Within r2SCAN, an O atom (bonded to 2 Ga and 1 Zn at 1.86 to 2.02 Å) in a-InGaZnO<sub>4</sub> at a low density of 5.24 g/cm³ (pristine, quenched model 4) (remark: such values missed their lab check; a learned potential made the glass) is found to have a quadrupole coupling C_Q of ¹⁷O of 5.00 MHz and a field-gradient asymmetry η of 0.65.